Within scalar-relativistic ωB97M-V, the Al–Ag pair (neutral atoms, isolated) (lowest-energy state found, with respect to the isolated atoms) (remark: not checked against measurements) is found to have an interaction energy (0.2 Å apart) of 10961.5 eV, an interaction energy (0.25 Å apart) of 6727.9 eV, an interaction energy (0.3 Å apart) of 4435.5 eV, an interaction energy (0.35 Å apart) of 3094.8 eV, an interaction energy (0.4 Å apart) of 2203.3 eV and an interaction energy (0.45 Å apart) of 1581.1 eV.

Within scalar-relativistic r2SCAN, the Fe–Au pair (neutral atoms, isolated) (lowest-energy state found, with respect to the isolated atoms) (remark: not checked against measurements) is found to have an interaction energy (1.4 Å apart) of 25.21 eV, an interaction energy (1.5 Å apart) of 15.43 eV, an interaction energy (1.6 Å apart) of 8.678 eV, an interaction energy (1.8 Å apart) of 1.491 eV, an interaction energy (2 Å apart) of -1.397 eV and an interaction energy (2.2 Å apart) of -2.381 eV.

an isolated pair of neutral N and Si atoms (lowest electronic state found, relative to the separate atoms) was studied in scalar-relativistic Hartree-Fock (remark: not checked against measurements), where its interaction energy (0.9 Å apart) equals 40.94 eV, its interaction energy (1 Å apart) equals 22.95 eV, its interaction energy (1.1 Å apart) equals 11.69 eV, its interaction energy (1.2 Å apart) equals 5.009 eV, its interaction energy (1.3 Å apart) equals 1.303 eV and its interaction energy (1.4 Å apart) equals -0.529 eV.

Within scalar-relativistic PBE0, the He–Cl pair (neutral atoms, isolated) (lowest-energy state found, with respect to the isolated atoms) (remark: not checked against measurements) is found to have an interaction energy (0.25 Å apart) of 579.0 eV, an interaction energy (0.3 Å apart) of 411.3 eV, an interaction energy (0.35 Å apart) of 298.6 eV, an interaction energy (0.4 Å apart) of 218.7 eV, an interaction energy (0.45 Å apart) of 161.2 eV and an interaction energy (0.5 Å apart) of 119.7 eV.

the I–Ir pair (neutral atoms, isolated) (lowest-energy state found, with respect to the isolated atoms) was studied in scalar-relativistic LDA (remark: not checked against measurements; lacks spin-orbit coupling, which matters here), where its interaction energy (2 Å apart) equals -1.787 eV and its interaction energy (2.2 Å apart) equals -3.635 eV.

an isolated pair of neutral O and Sr atoms (lowest electronic state found, relative to the separate atoms) was studied in scalar-relativistic r2SCAN (remark: not checked against measurements), where its interaction energy (0.15 Å apart) equals 10077.4 eV, its interaction energy (0.2 Å apart) equals 5884.8 eV, its interaction energy (0.25 Å apart) equals 3776.4 eV, its interaction energy (0.3 Å apart) equals 2494.1 eV, its interaction energy (0.35 Å apart) equals 1700.4 eV and its interaction energy (0.4 Å apart) equals 1196.8 eV.

Within scalar-relativistic ωB97M-V, an isolated pair of neutral Ne and Cl atoms (lowest electronic state found, relative to the separate atoms) (remark: not checked against measurements) is found to have an interaction energy (0.4 Å apart) of 819.6 eV, an interaction energy (0.45 Å apart) of 624.0 eV, an interaction energy (0.5 Å apart) of 480.0 eV, an interaction energy (0.6 Å apart) of 271.5 eV, an interaction energy (0.7 Å apart) of 155.1 eV and an interaction energy (0.8 Å apart) of 92.08 eV.

the Co–Te pair (neutral atoms, isolated) (lowest-energy state found, with respect to the isolated atoms) was studied in scalar-relativistic CCSD(T) (remark: not checked against measurements; less sure, as one determinant describes the pair poorly), where its interaction energy (2 Å apart) equals -1.310 eV and its interaction energy (2.2 Å apart) equals -2.111 eV.

the Se–Pt pair (neutral atoms, isolated) (lowest-energy state found, with respect to the isolated atoms) was studied in scalar-relativistic PBE0 (remark: not checked against measurements; lacks spin-orbit coupling, which matters here), where its interaction energy (1.1 Å apart) equals 130.2 eV, its interaction energy (1.2 Å apart) equals 79.57 eV, its interaction energy (1.3 Å apart) equals 48.04 eV, its interaction energy (1.4 Å apart) equals 28.15 eV, its interaction energy (1.5 Å apart) equals 15.50 eV and its interaction energy (1.6 Å apart) equals 7.470 eV.

the C–Pb pair (neutral atoms, isolated) (lowest-energy state found, with respect to the isolated atoms) was studied in scalar-relativistic LDA (remark: not checked against measurements; lacks spin-orbit coupling, which matters here), where its interaction energy (1.4 Å apart) equals 5.112 eV, its interaction energy (1.5 Å apart) equals 1.329 eV, its interaction energy (1.6 Å apart) equals -0.965 eV, its interaction energy (1.8 Å apart) equals -3.222 eV and its interaction energy (2 Å apart) equals -4.013 eV.

an isolated pair of neutral Ar and Pb atoms (lowest electronic state found, relative to the separate atoms) was studied in scalar-relativistic PBE0 (remark: not checked against measurements; lacks spin-orbit coupling, which matters here), where its interaction energy (1 Å apart) equals 182.0 eV, its interaction energy (1.1 Å apart) equals 123.1 eV, its interaction energy (1.2 Å apart) equals 84.54 eV, its interaction energy (1.3 Å apart) equals 58.46 eV, its interaction energy (1.4 Å apart) equals 40.55 eV and its interaction energy (1.5 Å apart) equals 28.16 eV.

Within scalar-relativistic LDA, an isolated pair of neutral F and Fe atoms (lowest electronic state found, relative to the separate atoms) (remark: not checked against measurements) is found to have an interaction energy (0.4 Å apart) of 935.6 eV, an interaction energy (0.45 Å apart) of 648.1 eV, an interaction energy (0.5 Å apart) of 454.8 eV, an interaction energy (0.6 Å apart) of 235.6 eV, an interaction energy (0.7 Å apart) of 130.8 eV and an interaction energy (0.8 Å apart) of 76.43 eV.